DFT results

According to harmonic transition-state theory on optB88-vdW//rev-vdW-DF2, the reaction TiCpCl3* + SiCl3* → TiCpCl2* + SiCl4* on Si-terminated C54-TiSi2(111) (remark: the same calculation in rev-vdW-DF2 missed its lab check on barriers; DFT didn't follow the whole path; further bonds break past the saddle) has a log10 of the forward reaction rate per site in s⁻¹ at unit coverages and 200 °C of 5.2, a log10 of the forward reaction rate per site in s⁻¹ at unit coverages and 300 °C of 6.3, a log10 of the forward reaction rate per site in s⁻¹ at unit coverages and 400 °C of 7.1 and a log10 kb (s⁻¹ per site, unit coverages) at 300 °C of 10.9.
According to harmonic transition-state theory on RPBE//rev-vdW-DF2, splitting of Co(CO)(NO)* into Co(CO)* + NO* on the mixed cobalt/silicon-terminated CoSi2(110) surface has a log10 kf(200 °C) in s⁻¹ of 11.8, a log10 kf(300 °C) in s⁻¹ of 12.0, a log10 kf(400 °C) in s⁻¹ of 12.1 and a log10 kb (s⁻¹ per site, unit coverages) at 300 °C of -0.2.
According to harmonic transition-state theory on optB88-vdW//rev-vdW-DF2, the reaction N2* → 2 N* on N-terminated ε-TaN(10-11) (remark: the same calculation in rev-vdW-DF2 missed its lab check on barriers) has a log10 kf(200 °C) in s⁻¹ of 3.2, a log10 kf(300 °C) in s⁻¹ of 4.9, a log10 kf(400 °C) in s⁻¹ of 6.1, a log10 kb (s⁻¹ per site, unit coverages) at 300 °C of -8.7 and a log10 of the reactive sticking coefficient at 300 °C of 0.0.
According to harmonic transition-state theory on RPBE//rev-vdW-DF2, the reaction Mo(N(CH3)2)4* → Mo(CH3NCH2)(N(CH3)2)3* + H* on Si-terminated tetragonal MoSi2(112) (remark: the reactant is unbound in this method, so this means little) has a log10 kf(200 °C) in s⁻¹ of 1.1, a log10 kf(300 °C) in s⁻¹ of 3.1 and a log10 kf(400 °C) in s⁻¹ of 4.6.
At the harmonic transition-state theory on RPBE//rev-vdW-DF2 level, the reaction Al(N(CH3)2)F* → Al(N(CH3)2)* + F* on Al/Ir-terminated IrAl(110) shows a log10 kf(200 °C) in s⁻¹ of 3.5, a log10 kf(300 °C) in s⁻¹ of 5.3, a log10 kf(400 °C) in s⁻¹ of 6.6 and a log10 kb (s⁻¹ per site, unit coverages) at 300 °C of 11.1.
At the harmonic transition-state theory on r²SCAN+rVV10//rev-vdW-DF2 level, the reaction BCl2* → BCl* + Cl* on Ni(111) (remark: the same calculation in rev-vdW-DF2 missed its lab check on barriers) shows a log10 kf(200 °C) in s⁻¹ of 10.7, a log10 kf(300 °C) in s⁻¹ of 11.0, a log10 kf(400 °C) in s⁻¹ of 11.1 and a log10 kb (s⁻¹ per site, unit coverages) at 300 °C of 2.8.
At the harmonic transition-state theory on rev-vdW-DF2 level, the reaction Ti(C2H5)CpCl2* → TiCpCl2* + C2H5* on Al-terminated γ-TiAl(110) (remark: this method missed its lab check on barriers; the program warned about an electronic state; the barrier may be far too high, as the path may not begin at the reactant's lowest pose) shows a log10 kf(200 °C) in s⁻¹ of -0.1, a log10 kf(300 °C) in s⁻¹ of 2.3, a log10 kf(400 °C) in s⁻¹ of 4.0 and a log10 kb (s⁻¹ per site, unit coverages) at 300 °C of -3.2.
According to harmonic transition-state theory on RPBE//rev-vdW-DF2, the step in which adsorbed CH2C(CH2)CH2O and adsorbed O react to give adsorbed CH2C(CH2)CHO and adsorbed OH on Ru(0001) has a log10 of the forward reaction rate per site in s⁻¹ at unit coverages and 200 °C of -1.6, a log10 of the forward reaction rate per site in s⁻¹ at unit coverages and 300 °C of 1.0, a log10 of the forward reaction rate per site in s⁻¹ at unit coverages and 400 °C of 2.8 and a log10 kb (s⁻¹ per site, unit coverages) at 300 °C of 2.6.
According to harmonic transition-state theory on RPBE//rev-vdW-DF2, WO2Cl2* → WOCl2* + O* on W(110) (remark: a pose with a barely broken bond is lower; the saddle has no imaginary mode on a rigid slab; it probably has a faster way to split; further bonds break past the saddle) has a log10 kf(200 °C) in s⁻¹ of 11.7, a log10 kf(300 °C) in s⁻¹ of 11.9 and a log10 kf(400 °C) in s⁻¹ of 12.1.
At the harmonic transition-state theory on rev-vdW-DF2 level, cyclo[CH(SiCl2)CHCHCHCH]* → C5H5* + SiCl2* on the Si-terminated PtSi(011) surface (b < a < c) (remark: this method missed its lab check on barriers) shows a log10 kf(200 °C) in s⁻¹ of -1.2, a log10 kf(300 °C) in s⁻¹ of 1.4, a log10 kf(400 °C) in s⁻¹ of 3.3 and a log10 kb (s⁻¹ per site, unit coverages) at 300 °C of 5.9.
At the harmonic transition-state theory on rev-vdW-DF2 level, the reaction C6H6* + O* → cyclo[CCHCHCHCHCH]* + OH* on Ir(111) (remark: this method missed its lab check on barriers) shows a log10 of the forward reaction rate per site in s⁻¹ at unit coverages and 200 °C of -4.6, a log10 of the forward reaction rate per site in s⁻¹ at unit coverages and 300 °C of -1.4, a log10 of the forward reaction rate per site in s⁻¹ at unit coverages and 400 °C of 0.8 and a log10 kb (s⁻¹ per site, unit coverages) at 300 °C of 5.0.
At the harmonic transition-state theory on r²SCAN+rVV10//rev-vdW-DF2 level, the surface reaction MoO2(NH3)Cl2(ads) → MoO2(NH3)Cl(ads) + Cl(ads) on the Mo/N-terminated (001) plane of β-Mo2N (remark: the same calculation in rev-vdW-DF2 missed its lab check on barriers) shows a log10 kf(200 °C) in s⁻¹ of 9.3, a log10 kf(300 °C) in s⁻¹ of 9.9, a log10 kf(400 °C) in s⁻¹ of 10.4 and a log10 kb (s⁻¹ per site, unit coverages) at 300 °C of 12.0.
At the harmonic transition-state theory on rev-vdW-DF2 level, CF2O* → CFO* + F* on Co(0001) (remark: this method missed its lab check on barriers) shows a log10 kf(200 °C) in s⁻¹ of 12.2, a log10 kf(300 °C) in s⁻¹ of 12.3, a log10 kf(400 °C) in s⁻¹ of 12.4, a log10 kb (s⁻¹ per site, unit coverages) at 300 °C of 2.8 and a log10 of the reactive sticking coefficient at 300 °C of -0.5.
At the harmonic transition-state theory on r²SCAN+rVV10//rev-vdW-DF2 level, the elementary step COOH* + * → CO2* + H* on Mo5Si3(110) with Si termination (remark: the same calculation in rev-vdW-DF2 missed its lab check on barriers) shows a log10 kf(200 °C) in s⁻¹ of 3.8, a log10 kf(300 °C) in s⁻¹ of 5.4, a log10 kf(400 °C) in s⁻¹ of 6.5 and a log10 kb (s⁻¹ per site, unit coverages) at 300 °C of 1.3.
According to harmonic transition-state theory on r²SCAN+rVV10//rev-vdW-DF2, CHC* → CH* + C* on Rh(211) (remark: the same calculation in rev-vdW-DF2 missed its lab check on barriers; the slab's lower magnetic state isn't used) has a log10 kf(200 °C) in s⁻¹ of -2.4, a log10 kf(300 °C) in s⁻¹ of 0.3, a log10 kf(400 °C) in s⁻¹ of 2.3 and a log10 kb (s⁻¹ per site, unit coverages) at 300 °C of -1.6.
According to harmonic transition-state theory on optB88-vdW//rev-vdW-DF2, *NHNH → *NHN + *H on the N/Ti-terminated TiN(100) facet (remark: the same calculation in rev-vdW-DF2 missed its lab check on barriers) has a log10 kf(200 °C) in s⁻¹ of -2.5, a log10 kf(300 °C) in s⁻¹ of 0.2, a log10 kf(400 °C) in s⁻¹ of 2.1, a log10 kb (s⁻¹ per site, unit coverages) at 300 °C of 6.1 and a log10 of the reactive sticking coefficient at 300 °C of 0.0.
At the harmonic transition-state theory on optB88-vdW//rev-vdW-DF2 level, the elementary step Al(CH3)2ClI* + * → Al(CH3)2I* + Cl* on Al3Ta(110) with Al termination (remark: the same calculation in rev-vdW-DF2 missed its lab check on barriers; an earlier saddle may be higher) shows a log10 kf(200 °C) in s⁻¹ of 6.8, a log10 kf(300 °C) in s⁻¹ of 7.8, a log10 kf(400 °C) in s⁻¹ of 8.6 and a log10 kb (s⁻¹ per site, unit coverages) at 300 °C of 7.9.
At the harmonic transition-state theory on RPBE//rev-vdW-DF2 level, the formation of OH* and adsorbed atomic carbon from COH* on silicon-terminated IrSi(011) in the b < a < c cell setting shows a log10 kf(200 °C) in s⁻¹ of 1.9, a log10 kf(300 °C) in s⁻¹ of 3.8, a log10 kf(400 °C) in s⁻¹ of 5.1 and a log10 kb (s⁻¹ per site, unit coverages) at 300 °C of 0.9.
At the harmonic transition-state theory on optB88-vdW//rev-vdW-DF2 level, the splitting of adsorbed SiI3 into adsorbed SiI2 and one iodine adatom on the silicon-terminated (210) face of TiSi (axis lengths b < c < a) (remark: the same calculation in rev-vdW-DF2 missed its lab check on barriers; an adsorbate has partly split; further bonds break past the saddle) shows a log10 kf(200 °C) in s⁻¹ of 11.8, a log10 kf(300 °C) in s⁻¹ of 11.9 and a log10 kf(400 °C) in s⁻¹ of 11.9.
According to harmonic transition-state theory on RPBE//rev-vdW-DF2, BHOH* → BOH* + H* on Mo(111) has a log10 kf(200 °C) in s⁻¹ of 11.1, a log10 kf(300 °C) in s⁻¹ of 11.5, a log10 kf(400 °C) in s⁻¹ of 11.7 and a log10 kb (s⁻¹ per site, unit coverages) at 300 °C of 10.0.
At the harmonic transition-state theory on rev-vdW-DF2 level, the reaction CH3N(C)CHCH2N(CH2)CH2* → CH3N(C)CHCH2* + CH2NCH2* on Al/Co-terminated CoAl(110) (remark: this method missed its lab check on barriers) shows a log10 kf(200 °C) in s⁻¹ of 4.0, a log10 kf(300 °C) in s⁻¹ of 5.7, a log10 kf(400 °C) in s⁻¹ of 6.9 and a log10 kb (s⁻¹ per site, unit coverages) at 300 °C of -1.0.
According to harmonic transition-state theory on optB88-vdW//rev-vdW-DF2, the reaction CH2NH2* → CH2* + NH2* on Cu(111) (remark: the same calculation in rev-vdW-DF2 missed its lab check on barriers) has a log10 kf(200 °C) in s⁻¹ of -1.1, a log10 kf(300 °C) in s⁻¹ of 1.4, a log10 kf(400 °C) in s⁻¹ of 3.1 and a log10 kb (s⁻¹ per site, unit coverages) at 300 °C of 5.3.
According to harmonic transition-state theory on optB88-vdW//rev-vdW-DF2, the reaction CH2C* → CH2* + C* on Al/Sc-terminated Al3Sc(111) (remark: the same calculation in rev-vdW-DF2 missed its lab check on barriers) has a log10 kf(200 °C) in s⁻¹ of -3.7, a log10 kf(300 °C) in s⁻¹ of -0.7 and a log10 kf(400 °C) in s⁻¹ of 1.3.
At the harmonic transition-state theory on RPBE//rev-vdW-DF2 level, RuO(OH)(a) → RuO(a) + OH(a) on the (110) face of CsCl-prototype RuSi terminated by both Ru and Si shows a log10 kf(200 °C) in s⁻¹ of 4.9, a log10 kf(300 °C) in s⁻¹ of 6.3, a log10 kf(400 °C) in s⁻¹ of 7.3 and a log10 kb (s⁻¹ per site, unit coverages) at 300 °C of 4.7.
At the harmonic transition-state theory on optB88-vdW//rev-vdW-DF2 level, surface decomposition of CH3CH2CH3* to CH3CH2CH2* + H* on the Al termination of θ-CuAl2(001) (remark: the same calculation in rev-vdW-DF2 missed its lab check on barriers) shows a log10 kf(200 °C) in s⁻¹ of -2.3, a log10 kf(300 °C) in s⁻¹ of 0.2, a log10 kf(400 °C) in s⁻¹ of 1.9, a log10 kb (s⁻¹ per site, unit coverages) at 300 °C of 1.8 and a log10 of the reactive sticking coefficient at 300 °C of -12.0.
At the harmonic transition-state theory on optB88-vdW//rev-vdW-DF2 level, *SiF3N(CH3)2 → *SiF2N(CH3)2 + *F on the Co/Si-terminated CoSi(100) facet (remark: the same calculation in rev-vdW-DF2 missed its lab check on barriers) shows a log10 kf(200 °C) in s⁻¹ of 3.9, a log10 kf(300 °C) in s⁻¹ of 5.3, a log10 kf(400 °C) in s⁻¹ of 6.3, a log10 kb (s⁻¹ per site, unit coverages) at 300 °C of -0.8 and a log10 of the reactive sticking coefficient at 300 °C of -4.8.
At the harmonic transition-state theory on rev-vdW-DF2 level, the reaction SiCH3(a) → CH3(a) + Si(a) on δ-Ni2Si(100), Ni termination, b < a < c axis convention (remark: this method missed its lab check on barriers; the surface itself rearranges) shows a log10 kf(200 °C) in s⁻¹ of 3.4, a log10 kf(300 °C) in s⁻¹ of 5.0, a log10 kf(400 °C) in s⁻¹ of 6.2 and a log10 kb (s⁻¹ per site, unit coverages) at 300 °C of 8.8.